Relaxed structures from a DFT study of interstitial Na at the Si core of the 90° Shockley partial in SiC (F-43m)

They can include metastable forms and reference structures, such as a clean host or a free molecule. Learned potentials proposed many of the starting structures, and made any amorphous part.

The defect in the dipole's cell (C288NaSi288, charge +3), relaxed in r2SCAN:
577
Lattice="15.0888 -15.1411 0.0158 16.9147 15.1411 -0.0209 0 0 12.3218" pbc="T T T"
C 8.442 -7.89 0.014
C 13.824 -7.885 0.007
C 19.138 -7.87 0.007
Si 10.24 -7.256 0.006
Si 15.608 -7.255 0.006
Si 20.906 -7.249 0.007
C 15.646 -5.364 0.009
C 20.928 -5.381 0.011
Si 22.701 -4.781 0.025
Si 6.572 -4.746 0.005
Si 12.096 -4.742 0.013
Si 17.436 -4.734 0.007
C 22.755 -2.899 0.026
C 27.845 -2.916 0.006
C 6.45 -2.847 0.004
C 12.22 -2.839 0.03
C 17.543 -2.845 0.006
Si 14.066 -2.199 0.02
C 2.591 -0.317 0.004
C 14.301 -0.312 0.028
Si 16.113 0.327 0.006
C 16.284 2.213 0.005
C 27.269 2.156 0.002
C 11.09 2.398 0.008
Si 18.09 2.843 -0.001
Si 12.857 2.93 0.005
C 18.154 4.731 0.003
C 23.55 4.677 0.027
C 12.875 4.781 0.01
Si 19.951 5.347 0.005
Si 25.352 5.319 0.002
Si 14.641 5.39 0.005
C 9.339 7.25 0
C 19.961 7.244 0.001
C 14.637 7.261 0.008
Si 11.105 7.862 0.022
Si 16.401 7.888 0
Si 21.746 7.865 0.004
C 11.081 9.719 0.049
C 16.359 9.774 -0.006
C 21.712 9.768 -0.009
Si 12.827 10.359 0.005
Si 18.118 10.401 -0.012
Si 23.547 2.751 0.064
Si 24.525 -2.321 0.17
Si 11.044 0.598 0.219
C 25.059 -0.499 0.604
Si 8.774 0.544 1.155
C 26.592 -0.493 1.314
C 13.053 -12.936 1.542
Si 14.808 -12.294 1.543
C 14.739 -10.407 1.545
C 20.035 -10.374 1.535
Si 11.13 -9.812 1.55
Si 16.501 -9.768 1.543
C 11.131 -7.891 1.548
C 16.492 -7.884 1.545
C 21.778 -7.885 1.546
Si 18.261 -7.248 1.546
C 18.294 -5.37 1.547
C 7.541 -5.312 1.541
Si 20.07 -4.751 1.549
Si 9.358 -4.686 1.517
C 20.153 -2.869 1.543
C 3.795 -2.832 1.549
C 9.372 -2.725 1.474
Si 11.332 -2.162 1.54
Si 16.712 -2.204 1.548
C 22.175 -0.382 1.491
C 5.276 -0.296 1.546
C 16.945 -0.318 1.536
Si 3.403 0.349 1.525
Si 18.774 0.312 1.504
Si 30.166 0.311 1.506
C 3.26 2.23 1.523
C 18.965 2.198 1.532
C 8.46 2.342 1.455
Si 26.269 2.722 1.549
Si 20.801 2.801 1.535
Si 4.976 2.912 1.486
Si 15.44 2.857 1.548
Si 10.207 2.991 1.532
C 15.497 4.739 1.546
C 20.847 4.705 1.543
C 26.245 4.662 1.537
C 10.22 4.818 1.545
Si 6.698 5.407 1.514
Si 11.998 5.4 1.549
Si 17.28 5.368 1.543
C 22.664 7.244 1.546
C 17.288 7.257 1.541
Si 13.751 7.88 1.549
Si 19.066 7.881 1.539
C 13.713 9.753 1.549
C 19.03 9.778 1.532
Si 15.46 10.395 1.535
Si 20.802 10.406 1.53
C 15.368 12.28 1.521
Si 17.101 12.927 1.517
C 16.887 14.82 1.51
Si 7.542 -7.253 1.555
Si 12.931 -7.264 1.55
Si 23.547 -7.285 1.554
C 12.969 -5.36 1.556
C 23.542 -5.443 1.562
Si 25.292 -4.833 1.627
Si 14.778 -4.735 1.552
C 14.89 -2.839 1.561
Si 21.928 -2.27 1.556
Si 26.965 -2.328 1.554
Si 5.558 -2.194 1.559
C 11.743 -0.293 1.65
Si 13.528 0.339 1.591
C 13.649 2.226 1.551
Si 22.655 5.318 1.566
C 11.989 7.252 1.56
C 25.264 -2.993 1.715
C 24.387 2.105 1.656
Si 23.924 0.231 1.869
C 8.879 -0.239 2.944
Si 8.528 -2.131 3.046
C 29.278 -0.337 3.006
Si 21.348 0.268 3.021
Si 27.399 0.264 2.96
Si 7.61 2.938 3.008
C 15.718 -12.926 3.082
Si 17.456 -12.275 3.08
C 12.051 -10.424 3.086
C 17.396 -10.4 3.082
Si 13.832 -9.785 3.084
Si 19.145 -9.755 3.079
C 8.442 -7.89 3.094
C 13.825 -7.89 3.086
C 19.134 -7.89 3.083
Si 15.608 -7.258 3.085
Si 20.896 -7.269 3.084
Si 10.235 -7.244 3.084
C 15.648 -5.368 3.088
C 20.905 -5.416 3.088
C 10.253 -5.304 3.074
Si 22.671 -4.841 3.095
Si 6.638 -4.675 3.085
Si 12.081 -4.715 3.091
Si 17.436 -4.735 3.086
C 22.678 -3.018 3.091
C 27.848 -2.902 3.101
C 12.158 -2.805 3.101
C 17.541 -2.849 3.086
C 6.622 -2.701 3.074
Si 2.854 -2.211 3.082
Si 14.035 -2.195 3.099
Si 19.334 -2.223 3.081
C 2.628 -0.31 3.075
C 14.304 -0.309 3.128
C 19.553 -0.336 3.061
Si 0.807 0.326 3.064
Si 16.123 0.326 3.095
Si 10.863 0.401 3.122
Si 5.796 0.504 3.063
C 16.289 2.213 3.085
C 21.662 2.155 3.098
C 27.245 2.162 3.062
C 5.858 2.306 3.051
C 11.006 2.264 3.072
Si 18.096 2.841 3.077
Si 29.03 2.817 3.056
Si 12.806 2.874 3.085
C 12.846 4.744 3.089
C 18.16 4.734 3.08
C 23.547 4.677 3.127
C 7.583 4.781 3.056
Si 25.352 5.318 3.084
Si 9.345 5.416 3.081
Si 14.626 5.371 3.086
Si 19.959 5.352 3.083
C 14.629 7.248 3.087
C 9.335 7.257 3.088
C 19.974 7.259 3.079
Si 11.109 7.856 3.106
Si 16.397 7.883 3.081
Si 21.767 7.888 3.082
C 11.089 9.703 3.132
C 16.358 9.77 3.076
C 21.754 9.817 3.07
Si 12.826 10.362 3.095
Si 18.118 10.401 3.071
C 18.021 12.294 3.061
Si 14.462 12.916 3.053
Si 23.536 2.752 3.185
Si 24.359 -2.346 3.268
C 23.847 -0.514 3.731
C 22.31 -0.502 4.406
C 26.735 -0.381 4.545
Si 8.397 0.538 4.516
C 13.04 -12.939 4.616
Si 14.803 -12.299 4.619
C 14.736 -10.411 4.624
C 20.039 -10.372 4.621
Si 11.149 -9.787 4.626
Si 16.499 -9.771 4.623
C 11.14 -7.875 4.622
C 16.49 -7.888 4.624
C 21.78 -7.88 4.624
Si 12.935 -7.254 4.624
Si 18.258 -7.252 4.622
Si 23.547 -7.273 4.643
Si 7.542 -7.248 4.635
C 12.972 -5.353 4.623
C 18.29 -5.377 4.625
C 23.544 -5.425 4.648
C 7.545 -5.308 4.629
Si 20.063 -4.764 4.625
Si 9.358 -4.679 4.625
Si 14.779 -4.734 4.626
C 20.14 -2.893 4.623
C 3.818 -2.824 4.616
C 14.887 -2.843 4.629
C 9.385 -2.728 4.624
Si 21.911 -2.327 4.613
Si 26.959 -2.271 4.631
Si 5.593 -2.188 4.611
Si 16.708 -2.205 4.625
C 5.303 -0.283 4.613
C 16.945 -0.32 4.628
Si 18.753 0.315 4.607
Si 30.146 0.309 4.563
Si 3.422 0.359 4.61
C 3.27 2.235 4.604
C 13.635 2.228 4.628
C 18.953 2.204 4.62
C 8.451 2.327 4.589
Si 20.782 2.817 4.622
Si 26.34 2.803 4.634
Si 4.988 2.915 4.626
Si 10.229 2.947 4.623
Si 15.435 2.854 4.623
C 15.495 4.738 4.625
C 20.841 4.718 4.627
C 26.281 4.709 4.619
C 10.217 4.787 4.62
Si 22.649 5.333 4.648
Si 6.701 5.409 4.601
Si 11.995 5.388 4.634
Si 17.28 5.367 4.621
C 11.988 7.243 4.642
C 17.29 7.257 4.62
C 22.664 7.254 4.628
Si 13.751 7.874 4.63
Si 19.071 7.883 4.619
C 13.716 9.745 4.628
C 19.038 9.782 4.61
Si 15.461 10.397 4.614
Si 20.814 10.411 4.61
C 15.369 12.287 4.599
Si 17.104 12.929 4.597
C 16.889 14.822 4.574
Si 25.301 -4.821 4.686
C 25.278 -2.973 4.74
Si 11.287 -2.164 4.654
C 11.542 -0.264 4.701
Si 13.453 0.353 4.654
C 24.56 2.14 4.74
Si 24.99 0.258 4.953
C 7.829 -0.294 6.045
Si 21.521 0.259 6.049
Si 8.326 -2.171 6.119
C 19.641 -0.339 6.105
C 29.362 -0.34 6.119
Si 0.811 0.327 6.141
Si 27.566 0.263 6.077
C 21.694 2.157 6.138
C 5.882 2.265 6.145
Si 29.042 2.828 6.149
Si 7.587 2.965 6.141
C 7.581 4.802 6.138
C 18.036 12.302 6.138
Si 14.468 12.908 6.139
C 15.714 -12.926 6.157
Si 17.453 -12.277 6.163
C 12.055 -10.417 6.167
C 17.397 -10.397 6.16
Si 13.835 -9.781 6.165
Si 19.144 -9.736 6.157
C 8.443 -7.885 6.175
C 13.825 -7.886 6.164
C 19.139 -7.869 6.16
Si 10.24 -7.251 6.163
Si 15.609 -7.256 6.165
Si 20.906 -7.246 6.163
C 15.648 -5.365 6.166
C 20.928 -5.379 6.168
C 10.27 -5.329 6.151
Si 22.701 -4.78 6.186
Si 6.598 -4.713 6.17
Si 12.091 -4.723 6.161
Si 17.437 -4.735 6.165
C 22.755 -2.899 6.187
C 27.845 -2.915 6.167
C 6.529 -2.807 6.163
C 12.19 -2.821 6.161
C 17.545 -2.846 6.163
Si 2.877 -2.207 6.161
Si 14.042 -2.199 6.164
Si 19.346 -2.22 6.155
C 2.656 -0.311 6.154
C 14.29 -0.313 6.168
Si 16.106 0.327 6.155
Si 6.063 0.388 6.18
C 16.281 2.213 6.163
C 27.27 2.157 6.162
C 11.079 2.36 6.17
Si 18.089 2.844 6.158
Si 23.548 2.752 6.225
Si 12.84 2.914 6.174
C 18.156 4.734 6.163
C 23.551 4.68 6.188
C 12.871 4.772 6.173
Si 25.352 5.323 6.163
Si 9.348 5.409 6.162
Si 14.638 5.386 6.168
Si 19.954 5.352 6.166
C 9.34 7.252 6.164
C 14.638 7.259 6.169
C 19.967 7.252 6.162
Si 11.107 7.863 6.185
Si 16.403 7.89 6.161
Si 21.755 7.878 6.165
C 11.082 9.72 6.21
C 16.364 9.777 6.155
C 21.731 9.788 6.154
Si 12.827 10.36 6.167
Si 18.126 10.407 6.151
Si 24.525 -2.321 6.331
Si 10.93 0.522 6.314
C 25.059 -0.499 6.766
Si 8.819 0.525 7.393
C 26.592 -0.492 7.474
C 9.414 -2.738 7.623
C 8.453 2.332 7.65
C 13.055 -12.936 7.699
Si 14.811 -12.294 7.702
C 14.74 -10.407 7.703
C 20.028 -10.355 7.686
Si 11.131 -9.812 7.708
Si 16.503 -9.768 7.703
C 11.132 -7.892 7.704
C 16.493 -7.884 7.704
C 21.775 -7.871 7.701
Si 12.932 -7.264 7.704
Si 23.546 -7.28 7.716
Si 7.544 -7.245 7.718
Si 18.261 -7.248 7.704
C 12.97 -5.36 7.702
C 18.294 -5.369 7.705
C 23.542 -5.439 7.723
C 7.55 -5.302 7.707
Si 9.369 -4.683 7.674
Si 14.779 -4.735 7.706
Si 20.069 -4.749 7.708
C 20.152 -2.868 7.703
C 3.821 -2.818 7.708
C 14.891 -2.839 7.704
Si 21.928 -2.27 7.716
Si 26.965 -2.327 7.714
Si 5.595 -2.157 7.718
Si 11.345 -2.16 7.688
Si 16.712 -2.204 7.699
C 22.175 -0.382 7.651
C 5.318 -0.262 7.735
C 16.945 -0.318 7.687
Si 3.462 0.35 7.704
Si 13.521 0.336 7.725
Si 18.774 0.312 7.66
Si 30.173 0.312 7.659
C 3.256 2.231 7.68
C 13.653 2.223 7.711
C 18.966 2.199 7.691
Si 26.269 2.723 7.709
Si 20.802 2.803 7.695
Si 4.963 2.928 7.671
Si 15.439 2.856 7.707
Si 10.21 2.972 7.702
C 15.498 4.739 7.707
C 20.849 4.708 7.703
C 26.245 4.663 7.697
C 10.222 4.808 7.709
Si 22.656 5.321 7.727
Si 6.69 5.426 7.673
Si 11.997 5.395 7.713
Si 17.281 5.37 7.704
C 22.668 7.249 7.708
C 11.99 7.25 7.721
C 17.291 7.26 7.702
Si 13.751 7.88 7.71
Si 19.071 7.887 7.7
C 13.714 9.753 7.709
C 19.039 9.785 7.694
Si 15.462 10.397 7.695
Si 20.815 10.42 7.692
C 15.371 12.282 7.679
Si 17.106 12.928 7.675
C 16.899 14.821 7.657
Si 25.292 -4.831 7.788
C 11.759 -0.3 7.756
C 24.387 2.106 7.816
C 25.264 -2.991 7.877
Si 23.923 0.232 8.03
C 9.079 -0.261 9.099
Si 27.401 0.264 9.118
C 15.711 -12.927 9.24
Si 17.451 -12.28 9.243
C 12.052 -10.424 9.245
C 17.394 -10.4 9.242
Si 13.833 -9.785 9.244
Si 19.142 -9.748 9.239
C 13.825 -7.889 9.245
C 19.131 -7.884 9.244
Si 15.608 -7.257 9.245
Si 20.893 -7.263 9.245
Si 10.238 -7.25 9.242
C 15.647 -5.366 9.247
C 20.904 -5.411 9.249
C 10.261 -5.317 9.231
Si 12.092 -4.735 9.241
Si 17.436 -4.735 9.246
C 12.205 -2.829 9.231
C 17.539 -2.847 9.244
C 6.632 -2.675 9.246
Si 2.851 -2.205 9.236
Si 14.065 -2.193 9.246
Si 19.333 -2.222 9.241
Si 8.566 -2.144 9.179
C 2.613 -0.309 9.222
C 19.55 -0.335 9.22
C 29.282 -0.336 9.161
Si 0.81 0.324 9.216
Si 16.128 0.328 9.246
Si 21.346 0.269 9.181
C 16.294 2.214 9.243
C 27.246 2.162 9.221
C 11.026 2.252 9.233
C 5.804 2.373 9.215
Si 18.098 2.842 9.236
Si 29.031 2.816 9.215
Si 12.811 2.871 9.247
Si 7.56 2.991 9.176
C 18.162 4.735 9.241
C 7.575 4.825 9.207
Si 25.353 5.317 9.244
Si 9.343 5.419 9.241
Si 14.627 5.371 9.247
Si 19.96 5.354 9.243
C 14.63 7.248 9.248
C 9.338 7.262 9.248
C 19.976 7.261 9.239
Si 16.397 7.883 9.242
Si 21.768 7.892 9.244
C 16.357 9.77 9.235
C 21.757 9.822 9.233
Si 18.118 10.401 9.23
C 18.019 12.293 9.217
Si 14.463 12.917 9.211
C 8.443 -7.891 9.254
Si 22.67 -4.839 9.256
Si 6.642 -4.661 9.251
C 22.677 -3.016 9.252
C 27.849 -2.901 9.261
C 14.318 -0.307 9.271
Si 10.918 0.381 9.251
Si 5.925 0.521 9.327
C 21.662 2.155 9.258
Si 23.536 2.752 9.346
C 12.851 4.743 9.251
C 23.547 4.677 9.288
Si 11.109 7.858 9.266
C 11.091 9.705 9.292
Si 12.827 10.363 9.255
Si 24.358 -2.345 9.429
C 23.846 -0.513 9.893
Si 7.948 0.601 10.334
C 22.308 -0.501 10.567
C 26.737 -0.38 10.705
Si 30.144 0.309 10.722
C 8.422 2.344 10.71
C 16.883 14.822 10.729
C 13.037 -12.939 10.777
Si 14.801 -12.299 10.78
C 14.734 -10.41 10.785
C 20.026 -10.356 10.79
Si 11.149 -9.789 10.788
Si 16.499 -9.771 10.784
C 11.141 -7.878 10.784
C 16.489 -7.887 10.787
C 21.776 -7.871 10.786
Si 7.538 -7.256 10.795
Si 12.937 -7.258 10.786
Si 18.258 -7.252 10.786
Si 23.546 -7.271 10.802
C 12.973 -5.356 10.786
C 18.288 -5.375 10.788
C 23.544 -5.423 10.808
C 7.538 -5.322 10.791
Si 20.063 -4.764 10.788
Si 25.301 -4.82 10.846
Si 9.356 -4.711 10.783
Si 14.782 -4.734 10.788
C 20.138 -2.892 10.785
C 3.79 -2.84 10.773
C 9.37 -2.806 10.787
C 14.893 -2.84 10.792
Si 21.91 -2.326 10.775
Si 26.96 -2.27 10.791
Si 5.54 -2.158 10.768
Si 11.44 -2.234 10.797
Si 16.713 -2.203 10.787
C 5.13 -0.286 10.807
C 16.942 -0.318 10.789
Si 3.385 0.337 10.783
Si 18.752 0.316 10.768
Si 13.5 0.354 10.812
C 3.244 2.229 10.772
C 13.654 2.233 10.79
C 18.953 2.204 10.781
Si 20.781 2.816 10.783
Si 26.341 2.802 10.795
Si 4.956 2.927 10.769
Si 10.193 2.919 10.761
Si 15.444 2.857 10.783
C 15.499 4.74 10.786
C 20.84 4.716 10.788
C 26.281 4.707 10.78
C 10.214 4.774 10.776
Si 22.647 5.329 10.808
Si 6.691 5.42 10.759
Si 11.989 5.383 10.791
Si 17.282 5.367 10.782
C 11.986 7.241 10.802
C 22.66 7.248 10.789
C 17.289 7.255 10.781
Si 13.749 7.873 10.789
Si 19.067 7.879 10.779
C 13.714 9.743 10.788
C 19.03 9.775 10.77
Si 15.459 10.396 10.774
Si 20.801 10.406 10.768
C 15.365 12.285 10.758
Si 17.1 12.928 10.753
C 25.279 -2.972 10.901
C 11.676 -0.253 10.87
C 24.56 2.14 10.901
Si 24.991 0.258 11.113
Na 9.637 -0.715 11.24
C 7.739 -0.278 12.138
Si 21.52 0.259 12.211
Si 27.566 0.262 12.239
C 15.705 -12.927 12.324
Si 17.444 -12.277 12.319
C 12.055 -10.417 12.329
C 17.394 -10.396 12.326
Si 13.834 -9.781 12.328
Si 19.142 -9.737 12.322
C 10.27 -5.334 12.319
Si 8.201 -2.253 12.318
Si 2.852 -2.211 12.319
Si 19.345 -2.22 12.318
C 19.639 -0.339 12.268
C 29.362 -0.34 12.281
Si 0.784 0.323 12.309
Si 5.993 0.371 12.298
C 21.694 2.156 12.3
C 5.864 2.259 12.29
Si 29.041 2.827 12.311
Si 7.574 2.961 12.259
C 7.575 4.802 12.293
Si 9.343 5.405 12.311
C 18.019 12.293 12.299
Si 14.467 12.907 12.3
